Simulation summary

r2SCAN+rVV10 gives Ge2SeS (R3m) a density of 4.72 g/cm³, an energy above competing phases of 21 meV/atom and a cohesive energy of 3.72 eV/atom.